Calculations on α-PbO2-structured TiO2 with 3 P_Ti and 1 Li_Ti substitutions in 16 formula units (lowest arrangement found, stress-free) with HSE06 on r2SCAN+rVV10 geometries (remark: the same calculation in r2SCAN+rVV10 missed its lab check; the rutile cell can't hold a distortion that may lower it; the α-PbO2-type cell is partly reconstructed; these methods wrongly put other TiO2 phases below rutile; the α-PbO2-type cell's phonons weren't tested) yield a ΔE_tot w.r.t. the rutile-type phase of 3.8 meV per formula unit.

With PBEsol, we obtain for anatase TiO2 co-doped with 1 Lu on Ti and 1 F on O sites per 16 formula units (lowest arrangement found, stress-free) (remark: the same calculation in r2SCAN+rVV10 missed its lab check; the rutile cell can't hold a distortion that may lower it; these methods wrongly put other TiO2 phases below rutile) a ΔE_tot w.r.t. the rutile-type phase of -55.9 meV per formula unit.

Calculations on Ti-site co-substituted α-PbO2-type TiO2 (1 Ga + 1 V, 16-f.u. cell) (lowest arrangement found, stress-free) with HSE06 on r2SCAN+rVV10 geometries (remark: the same calculation in r2SCAN+rVV10 missed its lab check; these methods wrongly put other TiO2 phases below rutile; the α-PbO2-type cell's phonons weren't tested) yield a ΔE_tot w.r.t. the rutile-type phase of -9.1 meV per formula unit.

Calculations on Zn/Ta co-substituted anatase TiO2 with 2 Zn and 4 Ta on the Ti sublattice per 12 f.u. (lowest arrangement found, stress-free) with LDA (remark: the same calculation in r2SCAN+rVV10 missed its lab check; these methods wrongly put other TiO2 phases below rutile) yield a ΔE_tot w.r.t. the rutile-type phase of 9.0 meV per formula unit.

With r2SCAN+rVV10, we obtain for anatase-type TiO2 with 4 substitutional Sb and 1 vacancy, all on the Ti sublattice, per 16-formula-unit cell (lowest arrangement found, stress-free) (remark: this method missed its lab check; the rutile cell can't hold a distortion that may lower it; these methods wrongly put other TiO2 phases below rutile) a ΔE_tot w.r.t. the rutile-type phase of 111.8 meV per formula unit.

With PBEsol, we obtain for α-PbO2-structured TiO2 with 2 Al_Ti and 1 Mo_Ti substitutions in 16 formula units (lowest arrangement found, stress-free) (remark: the same calculation in r2SCAN+rVV10 missed its lab check; these methods wrongly put other TiO2 phases below rutile; the α-PbO2-type cell's phonons weren't tested) a ΔE_tot w.r.t. the rutile-type phase of -9.7 meV per formula unit.